rutile SnO2 (space group P42/mnm) by HSE → computed direct gap Eg,dir 2.834 eV [measured: band gap 3.5 eV (approximate)]